DFT results

According to HISS, a (001) film of Fe3Co4 (about 10 Å thick ({100} on the underlying cubic axes), with Ni for the outermost Co) (remark: doubtful: the cells may be in different spin or electronic states, so their differences needn't come from the stated change) has a mean density of states in a window of roughly ±0.2 eV centred on EF of 0.195 states/eV per atom, a DOS spin polarization near EF of 18.44 % and a largest atomic spin magnetic moment of 3.487 Bohr magnetons.

According to r²SCAN, a neutral Ti vacancy (VTi) (site 3 of 3) in C4 Hf1 Si1 Ti6 (P-6m2, No. 187) (simulation box of 48 atoms) has a mean density of states in a window of roughly ±0.4 eV centred on EF of 0.434 states/eV per atom.

According to r²SCAN, Ag6 Ba2 In1 (P-3m1, No. 164) has an E_form of -0.21 eV/atom.

According to GGA-PBEsol, a neutral Ti vacancy (VTi) (site 2 of 3) in Se8 Ti5 (C2/m, No. 12) (simulation box of 26 atoms) has a mean density of states in a window of roughly ±0.4 eV centred on EF of 0.494 states/eV per atom.

According to GGA-PBEsol, Zr2Zn2GaAl (P-6m2) has a second-order elastic constant C33 of 180.3 GPa, a second-order elastic constant C44 of 104.7 GPa, a Hill-averaged Poisson ratio of 0.213, a longitudinal wave speed cL in a polycrystal of 5.950 km s⁻¹, a polycrystalline shear wave velocity of 3.591 km s⁻¹ and an elastic-constant Debye temperature TD of 461.1 K.

According to HSE06, Br2 H1 K1 (I4/mcm, No. 140) has a lattice parameter a of 7.420 Å and a cell length c of 8.395 Å.

According to GGA-PBEsol, Si substituting for Al (SiAl) (next to 6 Al, 3 Co, 2 Ni and 3 Ru) in Al3 Co1 Ni1 Ru1 (P3m1, No. 156) (1 out of 18) has a ΔE_sub of 0.04 eV.

At the r²SCAN level, ordered Cd0.8Zn0.2Se (I-4, No. 82) shows a hole effective mass mh* harmonically averaged over directions of 0.239 m_e.

According to r2SCAN+D3(BJ), a sheet of Br1 Rh1 Te1 (C2/m, No. 12) (1-layer-thick film) has a VBM depth below vacuum of 5.66 eV.

According to HSE06, a neutral N vacancy (VN) in Al4 As1 N1 P2 (Pmm2, No. 25) (relative to the pure elements, supercell of 32 atoms) (remark: doubtful: it includes the strain energy of another functional's geometry) has a formation enthalpy of 3.37 eV.

At the vdW-DF level, a (010) film of Y2CuTe (about 11 Å thick (on the ordered crystal's own axes), with S for the outermost Te) shows a mean density of states in a window of roughly ±0.2 eV centred on EF of 0.884 states/eV per atom.

According to GGA-PBEsol, the (100) surface of MnCo5Ga2 (I4/mmm) (8.0 Å film) has a surface energy of 2.05 J m⁻².